{"compound": "diffusion of the Si self-interstitial along the (131) twin boundary in C54 TiSi2", "system": "axis convention a < b < c (shortest to longest)", "method": "RPBE", "remark": "not checked against measurements", "segregation energy relative to the same defect in bulk TiSi2 (negative = favourable) [eV]": -0.25}